DFT results

Task: estimate the HSE06+D3 result for cinnabar-type HgSe.
Answer: computed electronic band gap 1.59 eV
In experiments on HgSe (F-43m), the band gap is 0.0 eV (zero-gap material).

Task: estimate the HSE06 hybrid DFT result for Ti5Mo3 (space group P4/mmm).
Answer: computed electronic band gap 0.00 eV
Experimentally, Ti0.625Mo0.375 (alloy, bcc, Im-3m) has a band gap of 0 eV (a metal, no gap).

Q: What does HSE06 hybrid DFT give for In2GeSTe2 (space group P3m1)?
A: The computed electronic band gap is 0.00 eV.

Q: What does DFT (PBEsol) give for WGe2 (space group Fddd)?
A: The computed electronic band gap is 0.00 eV.

Task: estimate the HSE06 hybrid DFT result for K6O2S (space group P-31m) (at 3 GPa).
Answer: computed electronic band gap 2.21 eV

Q: What does DFT (PBEsol) give for ScO2 (space group C2/m)?
A: The computed electronic band gap is 3.40 eV.

Q: What does HSE06 hybrid DFT give for NaAg2InCl6 (space group R3) (-4.5% biaxial strain in the (0001) plane)?
A: The computed electronic band gap is 3.17 eV.

Q: What does HISS+SOC give for LaN2 (space group C2/c)?
A: The computed electronic band gap is 0.00 eV.